Calculated properties

HSE06 run on InGaAl2Sb2As2 (Cm), +1.2% uniaxial strain along [010] finished: lowest Γ-point phonon frequency excluding acoustic modes (imaginary reported as negative) = 44.94 cm^-1